DFT results

Crystal, Symmetry, Case, Method, Result
cubic Ru2Mg3, P4_132, -0.5% (001) biaxial strain, PBE, N(E) within ~0.4 eV of E_F 0.524 states/eV per atom; energy difference ΔE with respect to the unstrained lattice 0.473 meV atom⁻¹; half-trace of the in-plane stress tensor (compression negative) -0.816 GPa
orthorhombic NiCu2O4, Imma, "ε_biax = -1.5% in the (001) plane, all other strains zero", PW91, N(E) within ~0.4 eV of E_F 0.683 states/eV per atom; energy difference ΔE with respect to the unstrained lattice 4.651 meV atom⁻¹; half-trace of the in-plane stress tensor (compression negative) -5.300 GPa
trigonal AlTi2Hf2N3, P-3m1, +1.5% (0001) biaxial strain, PBEsol, N(E) within ~0.4 eV of E_F 0.306 states/eV per atom; energy difference ΔE with respect to the unstrained lattice 7.122 meV atom⁻¹; half-trace of the in-plane stress tensor (compression negative) 6.201 GPa
WN, P63mc, -, PBEsol, N(E) within ~0.4 eV of E_F 0.371 states/eV per atom